First-principles data

Formula; Symmetry; System; Functional; Remark; Result
RuAsO4; I41md, No. 109; neutral vacancy on the As sublattice, 24-atom cell, from the pure elements; r2SCAN+rVV10; doubtful: it includes the strain energy of another functional's geometry; defect formation energy 3.22 eV
Mg2Y4MnCrB2; I4/mmm; -; AM05+SOC; -; net magnetization 0.45 Bohr magnetons per atom
Au5Cu; -; thin film exposing the (010) face, about 8 Å thick ({11-20} on the underlying hexagonal axes), with Ag for the outermost Au; HSE06; doubtful; near-Fermi-level density of states (DOS, window half-width ≈ 0.2 eV) 0.315 states/eV per atom
Ba2AuSi; R3m, No. 160; neutral Si antisite on the Au site, 28-atom cell; HSE06; -; near-Fermi-level density of states (DOS, window half-width ≈ 0.4 eV) 0.466 states/eV per atom
Hf2TiVMo8; P-4m2, No. 115; -; PBEsol; -; volume per atom 16.8 Å^3/atom
Ti8C3N2; C2/m, No. 12; neutral C antisite on the N site, 26-atom cell, from the pure elements; HSE06; doubtful: it includes the strain energy of another functional's geometry; defect formation energy 1.70 eV
Co3PdNi4; R3m, No. 160; substitutional Au impurity at the Ni site (site 3 of 4), 6.25% Au; r2SCAN; -; "near-Fermi-level density of states (DOS, window half-width ≈ 0.4 eV) 1.034 states/eV per atom; spin polarization near the Fermi level -72.15 %; net spin magnetization integrated over the cell 34.58 Bohr magnetons; largest local magnetic moment (spin contribution) 2.055 Bohr magnetons"
elpasolite K2LiAlH6; -; substitutional Na impurity at the Li site, 1 in 4; HSE06; -; "calculated max. energy gap near EF 3.451 eV; calculated energy gap between occupied and unoccupied states 3.451 eV"